{"formula": "Zr6RuPt2Si6", "sg": "No. 71", "xc": "vdW-DF2", "remark": "doubtful: it includes the strain energy of another functional's geometry", "enthalpy of mixing ΔH_mix from the Immm end members Zr2RuSi2 and Zr2PtSi2 [meV per atom]": 4.872}